Simulation summary

Formula  Symmetry  Case  Method  Minimum optical phonon frequency ω$_{min}$ at the Γ point (imaginary modes negative) [cm^-1]
orthorhombic MgPd$_{5}$  Cmmm, No. 65  -1.2% biaxial strain in the (001) plane  HSE06  110.3